{"compound": "orthorhombic TiHfSi4", "space_group": "F222", "method": "GGA-PBEsol", "E_f [eV/atom]": -0.6}
{"compound": "rhombohedral In5P4As", "space_group": "R3m", "method": "MACE-MPA-0 (machine-learned potential)", "E_f [eV/atom]": -0.2}